{"formula": "monoclinic zirconium oxide", "sg": "P21/c", "case": "platinum replacing zirconium, charge +1, spin 1/2, about C1 symmetry, nucleus: Zr with 7 O at 2.04 to 2.34 Å, 2.34 Å from the atom with the most spin", "xc": "PBEsol on HSE06 geometries", "remark": "hardly checked against measurements for such a metal; the isotropic part is numerically unsure by about 3 MHz; the isotropic part lacks core polarization", "⁹¹Zr Fermi contact term A_iso [MHz]": 3.89}
{"formula": "HfZrO4", "sg": "Pc", "case": "C on O's site next to W on Hf's site, polar orthorhombic phase, Hf and Zr in alternate (001) planes, charge -1, spin 1/2, on the O site with 1 Hf and 2 Zr at a mean 2.11 Å, about C1 symmetry, nucleus: Zr with 6 O at 2.10 to 2.28 Å and 1 C at 2.15 Å, 3.53 Å from the atom with the most spin", "xc": "PBEsol on HSE06 geometries", "remark": "hardly checked against measurements for such a metal; the isotropic part is numerically unsure by about 3 MHz; the isotropic part lacks core polarization", "⁹¹Zr Fermi contact term A_iso [MHz]": 5.72}